- adsorbate-free W(110) against non-crystalline Si3N4 with 4.3 NH2 and 4.3 NH per square nanometre, initial uptake of (cyclopentadienyl)trimethoxohafnium after the inhibitor acetylacetone (enol) (100 Pa; a full layer wherever it stays), under 10 Pa of precursor: transition-state theory on rev-vdW-DF2//r2SCAN+rVV10 (no better than guessing on published processes) (remark: this method missed its lab check on sticking probabilities; first steps on ideal surfaces, not a film's selectivity; one patch of a glass that a learned potential made; the slab has a lower form; this approach missed its lab check on selectivity; uptake on W(110) is rough) log10 uptake rate on W(110) minus log10 uptake rate on Si3N4 at 150 °C -14.9, log10 uptake rate on W(110) minus log10 uptake rate on Si3N4 at 250 °C -12.7, log10 uptake rate on W(110) minus log10 uptake rate on Si3N4 at 350 °C -11.0